Zn$_2$SiS$_4$ (C222$_1$) / DFT-r2SCAN / volume: 20.9 Å³/atom